Formula  Space group  System  Functional  Remark  Result
GeBiSb3S7  P3m1, No. 156  at 0.5 GPa  r2SCAN+rVV10  -  calculated band-gap energy 0.59 eV
intermetallic Fe2PdMn  P3m1, No. 156  (0001) biaxial strain, ε∥ = +2%, ε⊥ = 0  GGA-PBEsol  not the ground state; doubtful  near-Fermi-level density of states (DOS, window half-width ≈ 0.2 eV) 1.319 states/eV per atom; average vF 2.373 10⁵ m/s; near-EF spin polarization -18.84 %; maximum local spin moment 2.487 μ_B; strain energy 19.46 meV atom⁻¹; mean in-plane stress σ∥ (positive = tensile) 9.906 GPa
TiNb2N3  P-3m1  -  PET-OMat-S (machine-learned potential)  -  softest optical mode frequency at q = 0 (negative if unstable) 82.15 1/cm
intermetallic CoAgCu3  I4mm, No. 107  under biaxial strain of +1.6% in the (001) plane  PET-OMat-S (machine-learned potential)  -  strain energy 1.991 meV atom⁻¹; mean in-plane stress σ∥ (positive = tensile) 1.481 GPa